First-principles data

DFT-PBEsol gives gallium incorporated on the gold sublattice in ZrAuGe₂ [C2/m] (1 in 8) a substitution energy of -0.5 eV.